Computed values

crystal, symmetry, case, measured, method, remark, result
In₃Ga₄AlP₈, No. 6, "neutral P-site vacancy (V_P) (site 8 of 8), 32-atom cell", -, PBE, -, mean outward displacement of first-shell atoms from the defect site -0.104 Å; max. displacement of host atoms 0.602 Å
InAlN2, P3m1, -, "Al0.5In0.5N (alloy, wurtzite, P63mc): optical gap = 2.56 eV (film, sputtered on sapphire, degenerate n-type 10^20-10^21 cm-3, Burstein-Moss shifted)", PBE0@PBE, -, theoretical min. direct gap 2.788 eV
V2CoNi3Sn2, Pn-3m, -, -, PBE, -, calculated density 8.662 g/cm³; mean distance to the closest neighbouring atom 2.615 Å; cell length a 6.038 Å; average nearest-neighbor distance around Co (CN = 8) 2.615 Å; average nearest-neighbor distance around Ni (CN = 8) 2.615 Å
TiAu₄, No. 87, -, -, PBEsol, doubtful, D(E) averaged from about 0.4 eV below to about 0.4 eV above E_F 0.494 states/eV per atom
NaLaCd₄P₄(100) slab, No. 10, 7.0 Å film, -, PBE, -, VBM depth below vacuum 4.26 eV
Si₇Ge, No. 215, -, -, GFN1-xTB (tight binding), -, polycrystalline shear wave velocity 4.226 km s⁻¹; Debye temperature from elastic constants 497.5 K
LiO, P-62m, "neutral Li vacancy (site 2 of 2), 36-atom cell, Li-rich", -, r2SCAN, doubtful: it includes the strain energy of another functional's geometry, formation energy E_f 3.72 eV
C15 ZrMo2, Fd-3m, "neutral Mo-on-Zr antisite, 24-atom cell", -, PBE, -, D(E) averaged from about 0.4 eV below to about 0.4 eV above E_F 0.719 states/eV per atom
CoFe₃(110) slab, No. 123, 7.9 Å film, -, PBE, doubtful: it includes the strain energy of another functional's geometry, surface energy per unit area 2.41 J/m²
HfZrTi₂Si₈, No. 21, "neutral Ti-site vacancy (V_Ti), 36-atom cell, from the pure elements", -, PET-OMat-S (machine-learned potential), -, formation energy E_f 3.91 eV
LiCa₄GaAs₄, No. 8, -, -, PBEsol, doubtful: it includes the strain energy of another functional's geometry, formation energy -1.00 eV atom⁻¹
TiO2-II, Pbcn, "(100) surface, 4.5 Å film", TiO2 (phase not stated): ionisation energy = 7.3 eV, LDA, -, VBM depth below vacuum 8.16 eV
GeSiO4, Cmmm, "(010) surface, 12.3 Å film", -, PBEsol, -, mean distance to the closest neighbouring atom 1.797 Å; distance between the top and bottom atomic planes of the slab 11.63 Å; shortest interatomic distance d_min 1.699 Å
WMoN₂, No. 25, "Sb substituting for W (Sb_W), 1 in 8", -, PBEsol, -, D(E) averaged from about 0.4 eV below to about 0.4 eV above E_F 0.479 states/eV per atom
YInN2, P4/mmm, "(110) surface, 7.2 Å film", -, PBE, -, surface energy per unit area 0.80 J/m²
rhombohedral LiNbO₃(112̄0) slab, No. 161, 5.2 Å film, LiNbO3 (R3c): electron affinity = 1.5 eV, r2SCAN, -, conduction band minimum below the vacuum level 3.27 eV
Zr2TaSi9C12, P31m, -, -, PBEsol, -, mixing enthalpy with respect to P3m1 TaSi₃C₄ and P3m1 ZrSi₃C₄ 0.211 meV per atom
PtAs₂(101̄1) slab, No. 164, 7.8 Å film, -, PBE, -, D(E) averaged from about 0.2 eV below to about 0.2 eV above E_F 0.439 states/eV per atom
Al₂Cu, -, "(110) film, about 8 Å thick, with In for the outermost Al", -, PBE, doubtful, D(E) averaged from about 0.2 eV below to about 0.2 eV above E_F 0.436 states/eV per atom
K₄Mg₃NiF₁₂, No. 229, -, -, r2SCAN0, -, theoretical band gap 8.75 eV
α-PbO₂(100) slab, No. 60, 5.1 Å film, -, PBE, -, VBM depth below vacuum 7.24 eV
GaAlSb₂, No. 8, -, -, PBE+D3(BJ), -, atomic volume 29.1 Å³/atom
BaAl₄(100) slab, No. 139, 9.0 Å film, -, PBEsol, -, surface energy per unit area 0.90 J/m²
AlB2-type YB₂, -, "neutral B self-interstitial (Bᵢ), under -1% of biaxial strain in the (0001) plane, 36-atom cell, Y-rich", -, PET-OMat-S (machine-learned potential), -, formation energy E_f 3.07 eV
PtNiSi2, Pmc21, "(010) surface, 11.6 Å film", -, PBEsol, -, mean distance to the closest neighbouring atom 2.312 Å; distance between the top and bottom atomic planes of the slab 10.24 Å; shortest interatomic distance d_min 2.262 Å
Na₂Zn₂S₃(010) slab, No. 14, 3.5 Å film, -, HSE06@PBE, -, conduction band minimum below the vacuum level 1.92 eV
In₃Ga₂AlP₆(100) slab, No. 5, 18.0 Å film, -, PBEsol, -, theoretical min. direct gap 1.173 eV
HfWN, No. 157, "neutral Hf on the W site (Hf_W), 27-atom cell", -, LDA, -, mean outward displacement of first-shell atoms from the defect site 0.055 Å; max. displacement of host atoms 0.065 Å
NbSi₂C₃, No. 36, -, -, PBE, -, calculated density 4.466 g/cm³; mean distance to the closest neighbouring atom 1.916 Å; cell length a 9.942 Å; unit-cell parameter b 5.689 Å; lattice parameter c 4.868 Å; average nearest-neighbor distance around Si (CN = 4) 1.881 Å
ZrTiSi₂, No. 11, "Al substituting for Si (Al_Si) (next to 2 Si, 3 Ti and 4 Zr), 25% Al", -, r2SCAN, -, D(E) averaged from about 0.4 eV below to about 0.4 eV above E_F 0.436 states/eV per atom
CrB-type ZrNi(010) slab, -, 19.7 Å film, -, LDA, -, D(E) averaged from about 0.2 eV below to about 0.2 eV above E_F 0.839 states/eV per atom
SrGa₂Al₂, No. 44, "neutral Sr on the Al site (Sr_Al) (5-fold site), 25-atom cell", -, PBEsol, -, D(E) averaged from about 0.4 eV below to about 0.4 eV above E_F 0.264 states/eV per atom